| formula | system | theory | remark | result |
|---|---|---|---|---|
| Si dangling bond back-bonded to two Si and one O near the Al2O3/Si(001) interface | 0.6 Å into the Si from interface 2, the lower (001) face of Si against Al2O3, total charge 0, reaction: Si-H + H2O → Si-OH + H2 | r²SCAN + harmonic transition-state theory | one path at one site in one model; only H's modes are counted; no tunnelling; not checked against measurements | ratio of forward rate constants for H and D, k_f(H)/k_f(D), at 125 °C 2.9; ratio of forward rate constants for H and D, k_f(H)/k_f(D), at 400 °C 1.9; deuterium kinetic isotope effect (k_H/k_D) for the backward reaction at 125 °C 1.5; deuterium kinetic isotope effect (k_H/k_D) for the backward reaction at 400 °C 1.6 |
| V_O defect in the interface region of SiO2 on Ge(001) | 0.5 Å into the amorphous SiO2 from interface 1, total charge 0, reaction: Si-Ge + H2O → Si-OH + H-Ge | r²SCAN + harmonic transition-state theory | one path at one site in one model; may include a change elsewhere in the stack; more than one step, with one saddle converged; only H's modes are counted, with one too many at the saddle; no tunnelling; not checked against measurements | ratio of forward rate constants for H and D, k_f(H)/k_f(D), at 125 °C 2.1; ratio of forward rate constants for H and D, k_f(H)/k_f(D), at 400 °C 1.5; deuterium kinetic isotope effect (k_H/k_D) for the backward reaction at 125 °C 0.9; deuterium kinetic isotope effect (k_H/k_D) for the backward reaction at 400 °C 0.9 |
| an O vacancy near the interface of Al2O3 on Al0.25Ga0.75N(0001) | 1.1 Å into the amorphous Al2O3 from interface 1, the Ga face, (0001), of Al0.25Ga0.75N against Al2O3, total charge +2, reaction: H in the O vacancy + H on a nearby anion → the vacancy + H2 | r²SCAN + harmonic transition-state theory | one path at one site in one model; the reactants have a lower arrangement; only H's modes are counted, with one too many at the saddle; no tunnelling; not checked against measurements | ratio of forward rate constants for H and D, k_f(H)/k_f(D), at 125 °C 2.1; ratio of forward rate constants for H and D, k_f(H)/k_f(D), at 400 °C 1.4 |
| a Si dangling bond (backed by three C) near the interface of SiO2 on the polar faces of 4H-SiC (model 3) | 0.6 Å into the 4H-SiC from interface 1, the Si face, (0001), of 4H-SiC against SiO2, total charge 0, reaction: Si• + HCl → Si-Cl + H | r²SCAN + harmonic transition-state theory | one path at one site in one model; the released atom ends up bonded, not free; only H's modes are counted, with one too many at the saddle; no tunnelling; not checked against measurements | ratio of forward rate constants for H and D, k_f(H)/k_f(D), at 125 °C 1.0; ratio of forward rate constants for H and D, k_f(H)/k_f(D), at 400 °C 1.0; deuterium kinetic isotope effect (k_H/k_D) for the backward reaction at 125 °C 1.6; deuterium kinetic isotope effect (k_H/k_D) for the backward reaction at 400 °C 1.3 |
| two-Si-coordinated N dangling bond near the interface of nitrogen-incorporated SiO2 on Si0.75Ge0.25(110) strained to match Si | 0.3 Å into the amorphous SiO2 from interface 2, total charge 0, reaction: N-H → bare N + H on a nearby anion | r²SCAN + harmonic transition-state theory | one path at one site in one model; only H's modes are counted, with one too many at the saddle; no tunnelling; not checked against measurements | ratio of forward rate constants for H and D, k_f(H)/k_f(D), at 125 °C 2.1; ratio of forward rate constants for H and D, k_f(H)/k_f(D), at 400 °C 1.5 |
| O vacancy near the amorphous Al2O3/β-Ga2O3(-201) interface | 6.0 Å into the β-Ga2O3 from interface 1, total charge +2, reaction: H in the O vacancy + H on a nearby anion → the vacancy + H2 | r²SCAN + harmonic transition-state theory | one path at one site in one model; only H's modes are counted; no tunnelling; not checked against measurements | ratio of forward rate constants for H and D, k_f(H)/k_f(D), at 125 °C 3.1; ratio of forward rate constants for H and D, k_f(H)/k_f(D), at 400 °C 2.1; deuterium kinetic isotope effect (k_H/k_D) for the backward reaction at 125 °C 2.2; deuterium kinetic isotope effect (k_H/k_D) for the backward reaction at 400 °C 2.0 |
| As atom with a dangling bond and two back bonds to Ga near the boundary between Al2O3 and As-terminated (001) GaAs | 0.7 Å into the GaAs from interface 1, the upper As-terminated (001) face of GaAs against Al2O3, total charge 0, reaction: As-H → H in one of that atom's back bonds | r²SCAN + harmonic transition-state theory | one path at one site in one model; the bonds that change differ from those named; only H's modes are counted, with one too many at the saddle; no tunnelling; not checked against measurements | ratio of forward rate constants for H and D, k_f(H)/k_f(D), at 125 °C 1.1; ratio of forward rate constants for H and D, k_f(H)/k_f(D), at 400 °C 1.0 |
| unbroken Hf-O bond near the interface of monoclinic HfO2(001) on top of amorphous SiO2 | 0.3 Å into the monoclinic HfO2 from interface 1, total charge 0, reaction: Hf-O + H2S → Hf-SH + H-O | r²SCAN + harmonic transition-state theory | one path at one site in one model; only H's modes are counted; no tunnelling; not checked against measurements | ratio of forward rate constants for H and D, k_f(H)/k_f(D), at 125 °C 2.7; ratio of forward rate constants for H and D, k_f(H)/k_f(D), at 400 °C 2.0; deuterium kinetic isotope effect (k_H/k_D) for the backward reaction at 125 °C 4.6; deuterium kinetic isotope effect (k_H/k_D) for the backward reaction at 400 °C 2.6 |